compound  symmetry  system  method  remark  result
reaction of Mo(CH₂CHCHCH₂)₃(g) with 3/2 NH₃(g) to give Mo(s), 21/4 C₂H₄(g) and 3/2 HCN(g)  -  -  CCSD(T) with measured sublimation enthalpies  -  reaction enthalpy at 298 K 1.86 eV
o-Hf₀.₅Zr₀.₅O₂(100)/a-Al₂O₃ heterostructure  -  Al atom (bonded to 5 O at 1.81 to 1.98 Å; 2.3 Å into the amorphous Al2O3 from the interface) in a stack  HSE06 ΔSCF  atoms' shifts narrowly missed their lab check; one small model of the interface; the alloy is an ordered stand-in; the frozen core made Al's shifts 12% off in test molecules  core-level Al 2p binding-energy shift (relative to the mean line inside the amorphous Al2O3) 0.58 eV
α-cristobalite SiO2(101) with 4.9 single silanols per nm²  -  reaction O-Hf(NEtMe)3* + NH2 → O-Hf(NEtMe)2(NMeCHMe)* + NH3 (hydrogen abstraction by a radical; following O-H* + Hf(NEtMe)4 → O-Hf(NEtMe)3* + HNEtMe; the grafted Hf is bonded to one O and one OH of the surface), 1.63 nm² cell  RPBE//r2SCAN+rVV10  not checked against measurements  adsorption energy before reaction (negative if bound) -0.04 eV; reaction energy (from the separated reactants to the separated products) -1.00 eV; reaction energy (from the separated reactants to the adsorbed products, before desorption) -0.97 eV; desorption energy of the gaseous product -0.03 eV
gas-phase ion-pair formation e⁻ + WCp2H2 → WCp2H⁺ + H⁻ + e⁻  -  -  ωB97M-V//ωB97X-D3(BJ)  not checked against measurements  thermochemical threshold energy at 0 K 8.17 eV
clean copper (111) surface  -  H2 adsorbed on a full inhibitor layer of methanesulfonic acid (bound by MeSO3H → CH3SO3* + ½ H2; 5.4 per nm²), 10 Pa gas pressure, 1.48 nm² cell  transition-state theory on r2SCAN+rVV10  this method missed its lab check on layers' densities and losses  log10 of the equilibrium fractional coverage by the intact molecule, ignoring reactions (250 °C) -11.0
ligand dissociation on Al/Ni-terminated NiAl(110) (*Ni(cyclo[CCHCHCHCH])(CH₂CHCH₂) → *Ni(CH₂CHCH₂) + *cyclo[CCHCHCHCH])  -  -  RPBE//rev-vdW-DF2  this method puts whole depositions too far uphill  reaction energy (each species adsorbed separately) 0.20 eV
single F-for-O substitution in an amorphous oxide with cation composition In:Ga:Zn = 4:1:1  -  on O site, pre-defect bond distances 2.07 Å to Ga and 2.18/2.19/2.20 Å to In, EC − EF = 0, w.r.t. ½F₂ and ½O₂  HISS  a learned potential made the glass; not checked against measurements; one site in one model  formation energy (charge +1) -1.39 eV; formation energy (charge -1) 1.66 eV
gaseous IrCp(C2Me2)(CO)  -  name: (2-butyne)(carbonyl)(cyclopentadienyl)iridium  binary-encounter-Bethe (BEB) theory on Hartree-Fock orbitals with an ωB97M-V threshold  not checked against measurements; Hartree-Fock's electronic state may differ from DFT's  total electron-impact ionization cross section at 8 eV 0.158 Å²; total electron-impact ionization cross section at 10 eV 1.00 Å²; total electron-impact ionization cross section at 12 eV 2.42 Å²; total electron-impact ionization cross section at 15 eV 4.97 Å²; total electron-impact ionization cross section at 20 eV 10.6 Å²; total electron-impact ionization cross section at 30 eV 19.4 Å²
InGaZnO₄ with an amorphous structure  -  Ga atom (bonded to 4 O; to 5 O without the defect; 2.21 Å from the defect) at an O vacancy (charge 0; the missing O was bonded to 2 Ga and 1 Zn; nearest metals In at 2.1 Å, Zn at 2.1 Å, Ga at 2.2 Å, Ga at 2.9 Å and In at 3.2 Å)  LAK on r2SCAN geometries  such values missed their lab check; a learned potential made the glass; the sign means little, as η is near 1  quadrupole coupling C_Q of ⁷¹Ga -9.2 MHz
MoSi₂ (molybdenum disilicide)  I4/mmm  -  PBEsol + non-self-consistent spin-orbit coupling on rescaled r2SCAN geometries  not checked against measurements  bulk ballistic conductance per area at 300 K (along [001]) 0.140 ×10¹⁵ S/m²
fragmentation of adsorbed CH₃CH(CH₃)NC(CH₂)NCH(CH₃)CH₃ into CH₃CH(CH₃)NCCH₂ and CH₃CH(CH₃)N adspecies on Si-terminated NiSi₂(111)  -  -  RPBE//rev-vdW-DF2  not checked against measurements  reaction energy (each species adsorbed separately) 0.39 eV
HfO₂ (polar orthorhombic Pca2₁) doped with Ba on 3.12% of the cation sublattice and charge-balanced by vacancies on 1.56% of O sites  -  (001) film, -2% biaxial strain, Hf₃₁BaO₆₃ SQS cell, single domain, axis 1 = long axis, axis 3 ∥ P (fluorite reference)  LDA  not checked against measurements  piezoelectric constant d33,f of a clamped film (along its normal) -2.62 pm/V
β-gallium oxide  C2/m  tellurium atom occupying an oxygen lattice site, 4-fold Ga-coordinated O site, mean distance 2.01 Å, total magnetic moment 0 μB for q = +6 and 1 μB for q = +5, metastable configuration for q = +5  HSE06  it has rearranged away from the named sites; the same atoms are lower as another defect; one charge is never the lowest (negative U); an unsure charge correction  transition level above valence band (+6/+5) 1.91 eV; transition level below conduction band (+6/+5) 2.30 eV
substrate-free HfO₂ film 7 cation layers thick, cut parallel to the (011) plane of the antipolar Pbca crystal  -  Miller indices referred to a 10.0 × 5.2 × 5.0 Å cell, clean surface  PBEsol on r2SCAN+rVV10 geometries  not checked against measurements  surface energy (mean of both faces) 1.8 J/m2; energy relative to the bulk monoclinic (P21/c) phase 620.7 meV per cation; energy of the crystal that it was cut from relative to the bulk monoclinic (P21/c) phase 42.3 meV per cation; magnitude of the difference between its faces' vacuum levels 0.00 eV
an isolated pair of neutral Mn and I atoms  -  lowest electronic state found, spin-unrestricted  scalar-relativistic ωB97M-V  unlike r2SCAN's  net number of unpaired spins (1 Å apart) 0.00; net number of unpaired spins (2.2 Å apart) 4
loss of one H atom from adsorbed CH₃CCH₂ to the W(110) surface, leaving CH₃CCH* and H*  -  -  r2SCAN+rVV10//rev-vdW-DF2  not checked against measurements  reaction energy (each species adsorbed separately) -1.57 eV
As substituting for Si at the Σ13 (510)[001] symmetric tilt grain boundary in diamond-cubic Si  -  substituting on the most compressed Si site, charge 0, one solute atom per 1.51 nm²  r2SCAN  not checked against measurements; a carrier is delocalized, so it depends on the cell's size  segregation energy from a substitutional site in bulk Si (negative if bound) -0.22 eV
SiO₂/Si(001) interface  -  Si atom (bonded to 1 H at 1.48 Å and 3 Si at 2.31 to 2.35 Å; bonded to the added H; 2.0 Å into the Si from the interface) at N on Si's site with added H (charge 0; 3.5 Å into the Si from the interface) in a stack  PBEsol ΔSCF on HSE06 geometries  atoms' shifts narrowly missed their lab check; one small model of the interface; the frozen core made Si's shifts 12% too large in test molecules  core-level Si 2p binding-energy shift (relative to the mean line inside the Si without the defect) -0.14 eV; initial-state part of the Si 2p shift (relative to the mean line inside the Si without the defect) -0.46 eV; final-state (screening) part of the Si 2p shift (relative to the mean line inside the Si without the defect) 0.32 eV
B impurity at the hcp Ru (11-21)[1-100] symmetric tilt GB  -  interstitial dopant, areal concentration 2.39×10¹⁸ m⁻²  LAK + Landauer transport  the same calculation in r2SCAN missed its lab check on pure metals' clean boundaries; may not be converged  specific resistance added to the clean boundary's 0.155 fΩ m²; specific resistance 0.552 fΩ m²; mean electron reflection probability 46.5 %; Landauer conductance per area 0.8411 ×10¹⁵ S/m²
polar orthorhombic (Pca21) Hf0.5Zr0.5O2 with Ge on 6.25% of the cation sites  -  (001) film at +1% biaxial strain, one quasi-random Hf15Zr15Ge2O64 cell, uniform polarization reversal through the tetragonal structure  LDA  the same calculation in r2SCAN+rVV10 missed its lab check; the tetragonal structure is distorted; real films switch at far lower fields  intrinsic coercive field from the path's steepest slope (forward) 9.5 MV/cm; intrinsic coercive field from the path's steepest slope (backward) 9.3 MV/cm
amorphous multicomponent oxide with In, Ga and Zn cations in a mole ratio of 5:1:3  -  In atom (bonded to 5 O; to 6 O without the defect; 2.49 Å from the defect) at an O vacancy holding one H (charge +1; as H on metal; the missing O was bonded to 2 In, 1 Ga and 1 Zn; nearest metals Ga at 2.0 Å, In at 2.3 Å, In at 2.5 Å, Zn at 2.5 Å and In at 3.4 Å)  HSE06 on r2SCAN geometries  such values missed their lab check, which had only other elements; a learned potential made the glass  quadrupole coupling C_Q of ¹¹⁵In 154 MHz
gaseous RuCl2(OH)  -  name: dichloro(hydroxo)ruthenium  ωB97X-D3(BJ)  a ground state's spin is unsure  shortest Ru-Cl distance (center to ligand) 2.198 Å; longest Ru-Cl distance (center to ligand) 2.226 Å; Ru-O distance 1.845 Å; Cl-Ru-Cl angle 112 degrees; smallest Cl-Ru-O angle 98 degrees; largest Cl-Ru-O angle 149 degrees
C vacancy near the interface of SiO2 on 4H-SiC(1-100)  -  distance to interface 1: 5.6 Å, within 4H-SiC, site coordination: 4 Si  HSE06  one site in one model; this method missed its lab check  isotropic Si-29 hyperfine coupling of the atom with the most spin (charge state +1) -282.3 MHz
gaseous NiH⁺  -  triplet, cation of: nickel monohydride  r2SCAN-D4//ωB97X-D3(BJ)  the singlet is spin-contaminated, so the true gap may differ much  electronic energy of the singlet relative to the triplet 0.57 eV